DFT results

HSE06 gives N substituting for C (next to 2 Hf, 1 Mo and 3 Zr) in HfZr2MoC4 in P-1 (1 in 16) a substitutional energy of -1.8 eV.

HSE06 predicts that Ta(Nb) in NiNbP2 in P63/mmc, #194 (1 in 8) has a substitutional energy of 0.2 eV.

r2SCAN+SOC predicts that In(Sn) (next to 1 Ge, 1 Si and 2 Sn) in ordered Sn0.375Ge0.375Si0.25 in Pm, #6 (1 in 12) (remark: doubtful: it includes the strain energy of another functional's geometry) has a substitutional energy of 0.1 eV.

PET-OMat-S (machine-learned potential) gives Pd(Pt) (site 1 of 5) in VPt14Zn in P4/mmm, #123 (1 in 28) a substitutional energy of -0.2 eV.

HSE06 gives Se(Zn) in chalcopyrite ZnSiAs2 (1 in 10) a substitutional energy of 2.9 eV.

MACE-MPA-0 (machine-learned potential) predicts that Mg(Ta) in B1 TaC (1 in 16) has a substitutional energy of 1.1 eV.

SevenNet-0 (machine-learned potential) gives Au(Cu) in LuCuAs2 in P4/nmm, #129 (1 in 8) a substitutional energy of 0.3 eV.

r²SCAN predicts that Ni substituting for Pt (next to 6 Y) in Y6Pt13Ga4 in Im-3m (1 in 26) has a substitutional energy of 2.2 eV.